DFT results

Compound, System, Method, Remark, ΔE vs. 0.25 SrTiO3 (perovskite) + 0.75 SrZrO3 (perovskite) [meV per formula unit]
"SrTiO3/SrZrO3 superlattice (perovskite structure, (001) orientation)", "alternating 1 and 3 cation planes, zero stress", DFT (PBEsol), not checked against measurements, 46.8